Computed values

Compound, Symmetry, Case, Functional, Remark, Result
TiN(100) (clean surface), -, "C atom (in C2H6N; bonded to 3 H and N; one of 2 alike) of the adsorbed product of the step Hf(NMe2)4 → Hf(NMe2)3* + NMe2*, coverage = 0.86/nm2", r²SCAN on r²SCAN+rVV10 geometries, the program warned about the relaxation's electronic state; the product may have lower forms; the hole is probably overscreened in this small cell, "Bader atomic charge q(C) in the core-hole final state, hole charge counted -0.75 e; Bader electrons gained by the adsorbate upon core-hole creation (overestimates the charge transfer) 0.60"
pristine W(110), -, "Cl atom (bonded to 3 W of the surface) of the adsorbed product of the step SiH2Cl2 → SiH2Cl* + Cl*, coverage = 0.88/nm2", RPBE ΔSCF on r²SCAN+rVV10 geometries, not checked against measurements; the product may have lower forms, Cl 2p3/2 binding energy shift relative to Cl bonded to Si in gas-phase SiH2Cl2 (work function of the adsorbate-free surface added) -2.04 eV
gas-phase reaction InEt2(hmds) + H2O → InEt(hmds)(OH) + C2H6, -, hmds: bis(trimethylsilyl)amido, PBE0-D3(BJ), not checked against measurements, reaction enthalpy at 298 K -56.8 kJ mol⁻¹; reaction entropy at 298 K and 1 bar 5 J/(mol K)
clean Si(001)-(2×1) with one As atom in the nearest equivalent top-layer site not bonded to the reaction site, -, "reaction SiH3CH3(g) → SiH2CH3* + H* (dissociative adsorption) at the two atoms of one dimer (bare Si and bare Si), periodic surface cell, 2.36 nm²", r²SCAN+rVV10, not checked against measurements, "adsorption energy before reaction, E(adsorbed) − E(separated) -0.54 eV; energy of the product relative to the separated reactants -2.38 eV"
the reaction Al(CH3)3* + RhCl3* → Al(CH3)3Cl* + RhCl2* on Rh(111), -, -, harmonic transition-state theory on rev-vdW-DF2, "this method missed its lab check on barriers; close to its periodic image, so may depend on the cell's size; only an estimate, as no saddle converged; further bonds break past the saddle", "log10(kf/s⁻¹) at 200 °C, per site at unit coverages 2.3; log10(kf/s⁻¹) at 300 °C, per site at unit coverages 4.2; log10(kf/s⁻¹) at 400 °C, per site at unit coverages 5.7"
fcc Ca, Fm-3m, -, DFT-HSE06, not checked against measurements, "G/A (ballistic) across (001) 0.602 ×10¹⁵ S/m²; G/A (ballistic) across (110) 0.575 ×10¹⁵ S/m²; G/A (ballistic) across (111) 0.567 ×10¹⁵ S/m²; mean ballistic G/A, averaged over all planes 0.580 ×10¹⁵ S/m²"
amorphous TiO2 surface with an OH density of 4.1 nm⁻², -, "reaction O-H* + HfCl4 → O-HfCl3* + HCl at a full inhibitor layer of acetylacetone (enol) (bound by Hacac + OH* → C5H7O2* + H2O; 2.0 per nm²), less one molecule per cell,, 1.46 nm² supercell, gas pressure 10 Pa", transition-state theory on optB88-vdW//r²SCAN+rVV10, not checked against measurements; one patch of a glass that a learned potential made; with estimated vibrations, "log10 of the net rate per site in s⁻¹ at 150 °C, ignoring competing reactions 3.8; log10 of the net rate per site in s⁻¹ at 250 °C, ignoring competing reactions 4.1; log10 of the net rate per site in s⁻¹ at 350 °C, ignoring competing reactions 4.1"
"H-saturated Si(100)-2×1 (two H per dimer, one on each Si)", -, "band of the symmetric Si-C stretch of CH3 bonded to Si (one mode per cell) at the reacting site after the step Si-H* + SiMe3(NMe2) → Si-SiMe3* + HNMe2, supercell cross-section 1.2 nm²", rev-vdW-DF2, the product may have lower forms, mean bond length ⟨r⟩ of the stretching bonds 1.886 Å